We ran DFT-HSE06 on $\mathrm{V_{Ga}}$ in β-gallium oxide [C2/m, #12] (Ga site surrounded by 4 O atoms averaging 1.84 Å away, m$_{tot}$(q = -2) = 1 μB, m$_{tot}$(q = -3) = 0 μB, q = -3 not in its ground-state configuration) (remark: one charge is never the lowest (negative U); an unsure charge correction) and found that its mass-weighted lattice relaxation ΔQ between the -2 and -3 charge states is 2.45 amu^½ Å and its maximum atomic displacement between charge states -2 and -3 is 0.18 Å.
When substitutional vanadium on the Ni site in nickel monoaluminide [Pm$\bar{3}$m, #221] is calculated with RPBE + defect scattering theory (remark: not checked against measurements; the functionals differ widely), the Δρ$_0$/c in the dilute limit is 11.3 μΩ cm per at.%.
When the rhodium silicide (201) surface [Pnma, #62] (outer planes as cut: Rh/Si/Si/Rh at depths of 0.0/0.3/0.7/1.1 Å, axes: 5.6 × 3.1 × 6.4 Å) is calculated with r2SCAN+rVV10//rev-vdW-DF2 (remark: not checked against measurements), the E$_{vac}$ − E$_F$ is 4.69 eV.
We ran a collision-limit estimate on PBE0-D3(BJ) with Lindemann falloff on the gas-phase reaction Zn(N(CH3)2)(C2H5) → Zn(C2H5) + N(CH3)2 (remark: not checked against measurements) and found that its log10(k$_{max}$ / s⁻¹) at 300 °C in 100 Pa N$_2$, with k$_{max}$ an upper bound on the rate constant is -5.6.
We ran RPBE//r2SCAN+rVV10 on the reaction Br* + H* → HBr(g) (recombinative desorption) at two neighbouring top atoms (Si-Br and Ge-H) on otherwise H-covered Si(111) (1.15 nm² cell) (remark: r2SCAN+rVV10 missed its lab check on barriers; a state with two lone dangling bonds may have a lower, spin-polarized form; the saddle may be that of another motion) and found that its energy barrier is 2.40 eV, its reverse barrier from the adsorbed products is 0.04 eV and its overall activation energy, largest rise from any state to a later one, with desorption included is 2.50 eV.
When a C atom (in C2H6N; bonded to 3 H and N; one of 2 alike) of the adsorbed product of the step SiMe3(NMe2) → SiMe3* + NMe2* on bare, unpassivated (0001) surface of the α polymorph of Al$_2$O$_3$ (at a coverage of 0.73/nm²) is calculated with PBEsol ΔSCF on r2SCAN+rVV10 geometries (remark: not checked against measurements; the product may have lower forms), the ΔBE(C 1s) vs. C bonded to 3 H and 1 N in Me3SiNMe2(g) is -1.83 eV.
We ran optB88-vdW//rev-vdW-DF2 on SiI3N(C(CH3)(NCH3))(CH3) adsorbed on Ni/Si-terminated NiSi(111) (remark: the same calculation in rev-vdW-DF2 missed its lab check on binding energies; a lower, chelated state may have been missed; some starts fell apart, so it may be short-lived) and found that its ΔG$_{ads}$ (harmonic approximation, 200 °C, 10 Pa) is 0.31 eV, its ΔG$_{ads}$ (harmonic approximation, 300 °C, 10 Pa) is 0.65 eV and its ΔG$_{ads}$ (harmonic approximation, 400 °C, 10 Pa) is 1.00 eV.
We ran DFT-HSE06 on $\mathrm{Li_{i}}$ in bixbyite scandium oxide (remark: a lower state may be missing; the carriers may be the host's own; the host's gap may be too narrow; this method missed its lab check) and found that its (+1/0) level relative to the valence band maximum is 5.45 eV and its donor ionization energy (+1/0) is 0.26 eV.
When the elementary step CH$_3$CH$_2$CH$_3$* + * → CH$_3$CH$_2$CH$_2$* + H* on C54-TiSi$_2$(111) with Si termination is calculated with r2SCAN+rVV10//rev-vdW-DF2 (remark: not checked against measurements), the reaction energy E$_{rxn}$, non-interacting separate adsorbates is 0.06 eV.
We ran PBE0-D3(BJ)/SMD//B3LYP-D4 on the Si–O bond-breaking reaction of water with SiF$_3$-OSi(OH)$_3$ (a cluster mimicking SiO$_2$) promoted by H$_2$PO$_4$⁻(aq) (with 3 extra explicit water molecules and 1 M etchant, via an associative route) (remark: this method missed its lab check; a lower path may exist) and found that its Gibbs energy of activation at 25 °C taken as the largest increase from the reactants or any preceding minimum is 49.0 kJ mol⁻¹ and its log10 of the per-bond transition state theory rate in s⁻¹ at 25 °C in 1 M etchant is 4.2.
When a Zn atom (bonded to 5 O at 1.99 to 2.20 Å) in amorphous InGaZnO$_4$ generated with a cooling rate of 270 K/ps (melt-quench model no. 7, without defects) is calculated with HSE06 on r2SCAN geometries (remark: such values missed their lab check; a learned potential made the glass), the ⁶⁷Zn NQCC (C_Q) is 22.4 MHz.
When indium phosphide [F$\bar{4}$3m, #216] (shear plane (111), shear direction [11$\bar{2}$], constant isotropic confining pressure 8 GPa, all other stresses relaxed, stress and strain zeroed after pressurization) is calculated with DFT-r2SCAN, the enthalpy of deformation (21% strain in shear) is 57.3 meV atom⁻¹, the enthalpy of deformation (24.5% strain in shear) is 73.4 meV atom⁻¹, the enthalpy of deformation (28% strain in shear) is 90.1 meV atom⁻¹, the enthalpy of deformation (31.5% strain in shear) is 106.9 meV atom⁻¹ and the enthalpy of deformation (35% strain in shear) is 123.2 meV atom⁻¹.
We ran DFT-PBEsol on Ca and Si co-doped wurtzite AlN (8.33% and 8.33% of cation sites, respectively) ((0001) film, biaxial strain ε = -3%, one Al$_{40}$Ca$_4$Si$_4$N$_{48}$ quasirandom cell, no domain walls) (remark: the same calculation in r2SCAN+rVV10 missed its lab check) and found that its out-of-plane d$_{33}$,f of a substrate-clamped film is 2.66 pm/V.
We ran r2SCAN-D4/SMD//B3LYP-D4 on the aqueous cleavage of the Si-O bond of SiH2(SiH3)-OH (a cluster model of silicon) by F⁻ (3 further explicit waters, etchant at 1 mol/L, associative path) (remark: this method missed its lab check) and found that its complexation free energy at 25 °C (reactant complex minus separated reactants) is 12.8 kJ mol⁻¹, its G(adduct intermediate) − G(separated reactants) at 25 °C is 30.5 kJ mol⁻¹ and its free energy of the product complex with respect to the isolated reactants at 25 °C is 31.7 kJ mol⁻¹.
When intact adsorbed BuOH on hydroxylated m-HfO$_2$($\bar{1}$11) slab with 2.3 singly coordinated and 2.3 bridge-bonded OH groups per nm² of surface (at a coverage of 0.76/nm²) is calculated with r2SCAN on r2SCAN+rVV10 geometries, the adsorption-induced vacuum level shift ΔE$_{vac}$ (relative to the surface without adsorbate) is -0.62 eV.
When the reaction SiH3(g) + Cl* → SiH3Cl(g) (abstraction by a radical) at a surface Si atom that is rebonded to a step on Cl-covered Si(001)-2×1 with rebonded SB steps (4.73 nm² cell) is calculated with HSE06-D3(BJ)//r2SCAN+rVV10 (remark: r2SCAN+rVV10 missed its lab check on barriers; a barrierless path may exist; an electron probably moves on adsorption; its electronic state is in doubt; the surface has already gained unpaired spins), the ΔE‡ (from the adsorbed state) is 0.20 eV.